At the r²SCAN level, the 12 O atoms (those within 4 Å of the defect) at an O vacancy holding one H (charge +1; as H on metal; the missing O was bonded to 2 In and 1 Ga; nearest metals Ga at 1.9 Å, In at 2.0 Å, In at 2.4 Å, Ga at 3.3 Å and Zn at 3.4 Å) in a-InGaZnO4 (cooling rate 3 K/ps) (remark: not checked against measurements; a learned potential made the glass; without the cell's charged background, about 0.2 eV higher per unit of positive charge) shows an average initial-state O 1s core-level binding energy shift relative to the same atoms in the defect-free structure of 0.09 eV.